low-density amorphous structure of InGaZnO₄ at 5.24 grams per cubic centimetre, Ga atom (neighbours O at 1.84, 1.86 and 1.89 Å; H at 1.53 Å; nearest metal Zn at 2.85 Å; 1.53 Å from the defect) at an O vacancy holding one H (charge -1; as H on metal; the missing O was bonded to 2 In and 1 Ga; nearest metals In at 1.6 Å, In at 2.0 Å, In at 2.9 Å, In at 3.5 Å and Ga at 3.5 Å) by r²SCAN (remark: not checked against measurements; a learned potential made the glass; metals trap two of the electrons, and in HSE06 such forms are almost never as stable as charge +1; without the cell's charged background, about 0.2 eV higher per unit of positive charge; with the core hole its sign may differ) => initial-state Ga 1s core-level shift (CLS) from the mean Ga binding energy in the defect-free film 0.46 eV, Ga 1s BE shift (initial state only, same atom, defective minus pristine) -0.12 eV